Computed values

At the HISS level, model 2 of the a-HfO<sub>2</sub>/a-SiO<sub>2</sub> interface with a nearby O vacancy and added N (within non-crystalline HfO<sub>2</sub>, 0.3 Å from interface no. 1) (remark: one site in one model; the passivant doesn't stay bonded at the defect; includes a wider rearrangement of the stack; its depth differs with its charge; the same calculation in HSE06 missed its lab check) shows a Fermi level above the amorphous HfO<sub>2</sub> VBM at which charge states +4 and +1 have equal formation energy of 1.69 eV.